the gas-phase dissociative ionization e⁻ + ZnCp2 → ZnCp⁺ + Cp + 2 e⁻ | PBE0-D3(BJ)//ωB97X-D3(BJ) (remark: not checked against measurements) | 0 K thermochemical limit for the reaction 9.99 eV
an adlayer of atomic Cl on Si-terminated MnP-type RhSi(011) (axes b < a < c), 1.58 nm² cell | rev-vdW-DF2 (remark: not checked against measurements; the surface itself rearranges; at best metastable in rev-vdW-DF2; may be far too high, as forms that rebuild the surface were set aside) | average formation energy per adsorbate at a coverage of 10.7 nm⁻², relative to gas-phase Cl2 -1.64 eV | average formation energy per adsorbate at a coverage of 11.4 nm⁻², relative to gas-phase Cl2 -1.45 eV
a 5-layer stack of WSe2 in AbA CaC BcB CbC BcB stacking, sites lettered from the bottom, anions in capitals | rev-vdW-DF2 (remark: not checked against measurements) | valence band edge Ev relative to the vacuum above the top surface -5.059 eV | energy of the conduction band bottom with the top-side vacuum level set to zero -4.036 eV
As-doped 2H-WS2 (P63/mmc) with 1.56% of S sites substituted (5.7×10²⁰ cm⁻³), periodically doped bulk layered solid, neutral dopants, cell held at the pristine r2SCAN+rVV10 size and shape, no spin-orbit interaction | HSE06 on r2SCAN+rVV10 geometries (remark: not checked against measurements) | p/NA 1 | calculated forbidden energy gap of the dopant-free host 1.576 eV
HI adsorbed on the clean NiAl(110) surface, coverage 1.08 per nm², reacted: split into I (on Al and Ni) and H (on Ni), 1 I-H bond opened | RPBE (remark: the same calculation in r2SCAN+rVV10 missed its lab check; other products may be lower) | reactive adsorption energy E_ads vs. gas-phase adsorbate (more negative = stronger binding) -1.34 eV
F-loss channel forming BH2⁻ in DEA to gaseous BH2F | PBE0-D3(BJ)//ωB97X-D3(BJ) (remark: not checked against measurements; a ground state's spin is unsure) | 0 K thermochemical limit for the reaction 6.71 eV
bare Cu2O(111), ordered monolayer of the carboxylic acid C7H5F9O2 (R-COOH → RCOO* + H*, R = 1H,1H,2H,2H-perfluorohexyl, H* on a surface anion), 3.23 molecules per nm², 1 per cell | r2SCAN+rVV10 on rev-vdW-DF2 geometries (remark: not checked against measurements; a non-stoichiometric surface may be more stable; protons moved, so the layer isn't quite the equation's product; includes a rearrangement of the surface) | SAM formation energy per molecule vs the unfunctionalized surface and gas-phase precursor (negative if exothermic) -2.15 eV
gas-phase reaction Se(OSiMe3)2 → Se(OSiMe3) + OSiMe3 | ωB97M(2)//PBE0-D3(BJ) (remark: not checked against measurements) | ΔH_diss(298 K) of the bond 304.1 kJ/mol
Al8Mo3 (C2/m, no. 12), exact stoichiometry, axes chosen so that β = 101° | PBEsol + transition-state theory with r2SCAN vibrations (remark: the same calculation in r2SCAN missed its lab check on diffusion in compounds; a lower path may exist) | Ea of the net-transport (non-tracer) diffusivity of Al along a at 300 °C 3.15 eV | lg D of Al parallel to a at 100 °C, mass-transport diffusivity rather than tracer diffusivity, D in cm² s⁻¹ -43.2 | lg D of Al parallel to a at 300 °C, mass-transport diffusivity rather than tracer diffusivity, D in cm² s⁻¹ -28.4 | lg D of Al parallel to a at 400 °C, mass-transport diffusivity rather than tracer diffusivity, D in cm² s⁻¹ -24.3
a-Ga-Zn-O (cation ratio Ga:Zn = 1:1), O atom (bonded to 1 Ga and 3 Zn; 3.88 Å from the defect) at interstitial H (charge -1; as H on metal; nearest metals Zn at 1.6 Å, Zn at 1.9 Å, Ga at 2.2 Å, Ga at 3.0 Å and Ga at 3.1 Å) | LAK on r2SCAN geometries (remark: such values missed their lab check; a learned potential made the glass; usually not the lowest form at this charge) | NQCC C_Q for ¹⁷O -3.24 MHz
W/o-Hf0.5Zr0.5O2/W stack in short circuit ((001)-oriented Pca2_1 film, (110)-oriented metal), 8 cation layers thick, ordered alloy under -1% biaxial strain, bcc W strained to match the film, abrupt interfaces, single domain, polarization relative to cubic fluorite | TASK on r2SCAN+rVV10 geometries (remark: not checked against measurements) | out-of-plane E-field in the film (negative if depolarizing) 1.4 MV/cm
C (Fd-3m), recoiling C atom, bonded to 4 C, 184-atom cell at 0 K, kicked about 3° off [-1-1-1], 69° from pointing at a bonded neighbour, on a line that passes 0.2 Å from the C atom 4.6 Å ahead, one trajectory after a recoil of 32.6 eV | r2SCAN molecular dynamics | excess potential energy over the defect-free crystal at t = 2.46 fs 4.60 eV | excess potential energy over the defect-free crystal at t = 3.47 fs 7.61 eV | excess potential energy over the defect-free crystal at t = 5.06 fs 12.56 eV | excess potential energy over the defect-free crystal at t = 7.44 fs 19.33 eV | excess potential energy over the defect-free crystal at t = 11.22 fs 25.07 eV | excess potential energy over the defect-free crystal at t = 16.89 fs 26.56 eV
TiSi2O6 in non-crystalline form, reaction Ti-O + H2O → Ti-OH + H-O of one molecule with one Ti-O bond, one representative site: d(Ti–O) = 1.81 Å, ∠Ti–O–Si = 155°, attacked Ti neighbors 4 O, leaving O neighbors 1 Si + 1 Ti | PBE0-D3(BJ) on r2SCAN+rVV10 geometries (remark: not checked against measurements; a learned potential made the glass; other bonds change too; the search is unsure in glasses with a metal) | ΔE(free molecule + empty glass → pre-reaction complex) -0.35 eV
wurtzite AlN in which Hf replaces 2.08% of the cations and C replaces 2.08% of the anions, zero pressure, one Al47HfCN47 SQS, single-domain state | r2SCAN meta-GGA (remark: not checked against measurements) | e33 1.70 C/m² | e31 -0.62 C/m² | e15 -0.28 C/m² | e31,eff of a substrate-clamped thin film -1.11 C/m²
amorphous indium gallium zinc oxide with an atomic ratio of In:Ga:Zn = 1:3:2, O atom (bonded to 2 In and 2 Ga; to 2 In and 1 Ga without the defect; 3.95 Å from the defect) at interstitial H (charge -1; as a hydroxyl; nearest metals Zn at 2.4 Å, In at 2.7 Å, In at 2.8 Å, Ga at 2.8 Å and Ga at 3.0 Å) | HSE06 on r2SCAN geometries (remark: such values missed their lab check; a learned potential made the glass; it may ionize in a larger cell; metals trap two of the electrons, and in HSE06 such forms are almost never as stable as charge +1) | NQCC C_Q for ¹⁷O -2.82 MHz
GaAs (F-43m), Mg on Ga's site at the As core of the perfect 60° dislocation, Burgers vector 1/2⟨110⟩, line along ⟨110⟩, glide plane (111), core structure: glide set, with a 5/7 ring and a single period, one defect per 16.0 Å of line | r2SCAN meta-GGA (remark: not checked against measurements; includes the potential of a charged line, which depends on the cell) | +1/-1 charge-state transition energy at the dislocation core, referenced to the bulk valence band edge 0.27 eV
substitutional F at the O site in amorphous InGaZnO4 quenched at 270 K/ps, O site, original bond lengths Ga–O 1.84 Å, Zn–O 1.98 and 2.15 Å, In–O 2.20 Å | DD-PBE0 (remark: a learned potential made the glass; not checked against measurements; one site in one model) | (+/-) transition level below the conduction band 0.00 eV
perovskite polymorph of KNbO3, Amm2 phase, (001) film biaxially strained by +1%, pseudocubic setting with a ≤ b | DFT-LDA (remark: not checked against measurements; the cell is polar, so this may be a frozen ferroelectric's response) | polarization estimated from nominal ionic charges 23.6 μC/cm²
the gas-phase ion-pair formation e⁻ + SnMe3(OSiH3) → SnMe2(OSiH3)⁺ + CH3⁻ + e⁻ | ωB97M-V//ωB97X-D3(BJ) (remark: not checked against measurements) | 0 K thermochemical limit for the reaction 9.62 eV
gas-phase dissociative ionization e⁻ + TiCl(OEt) → TiCl + OEt⁺ (rearranged) + 2 e⁻ | B2GP-PLYP-D3(BJ)//ωB97X-D3(BJ) (remark: not checked against measurements) | 0 K thermochemical limit for the reaction 11.24 eV
aqueous conversion of [Co(SO4)(OH)(H2O)4]⁻ (octahedral, quartet, ligand bound by 1 sulfuryl O) to [Co(SO4)(OH)(H2O)3]⁻ (trigonal bipyramidal, quartet, ligand bound by 1 sulfuryl O), balanced by liquid water; ligand, in any protonation state: sulfate | r2SCAN-D4/SMD//B3LYP-D4 with no outer waters (remark: not checked against measurements) | standard-state Gibbs free energy change (25 °C) 2.8 kJ/mol
tetragonal (P42/nmc) ZrO2 with uncompensated vacancies on 1.56% of the O sites, clamped to the polar phase's (001) plane at -2% biaxial strain, in its own lowest orientation, Zr32O63 cell | r2SCAN meta-GGA (remark: not checked against measurements) | one third of the trace of the optical dielectric tensor 5.30
the reaction cyclo[C(CCH)CHCHCHCH]* → cyclo[C(CCH)CCHCHCH]* + H* on Al/Ir-terminated IrAl(110) | harmonic transition-state theory on rev-vdW-DF2 (remark: this method missed its lab check on barriers) | 200 °C forward rate constant, log10(k/s⁻¹) 8.5 | 300 °C forward rate constant, log10(k/s⁻¹) 9.3 | 400 °C forward rate constant, log10(k/s⁻¹) 9.9 | log₁₀(k_−1/s⁻¹), reverse step, per site with θ = 1 for each reacting adsorbate, T = 300 °C 6.9
bare Si(100), with buckled dimers (p(2×2)), surface Si atom (bonded to 3 Si, and to O of the adsorbate; 0.2 Å below the adsorbate-free surface's top heavy atom) beside reacted SiMe3(OMe) (split into C3H9OSi (on Si) and CH3 (on Si)), coverage 0.85 per nm² | r2SCAN+rVV10 (remark: other products may be lower) | min. Si-Si bond distance 2.38 Å | max. Si-Si bond distance 2.41 Å | r(Si_surf–O_ads) 1.63 Å